With GGA-PBEsol, we obtain for RbCaCO₃F in P6̄m2, No. 187 a wavenumber of the lowest-lying optical phonon at the Brillouin zone centre (negative if imaginary) of 32.89 1/cm.

Calculations on the point defect V(Ti)× (site 2 of 3) in rubidium hexatitanate in C2/m, No. 12 (supercell size: 42 atoms) with r²SCAN yield a cell spin magnetic moment of 4 Bohr magnetons and a maximum atom-resolved spin moment of 1.373 Bohr magnetons.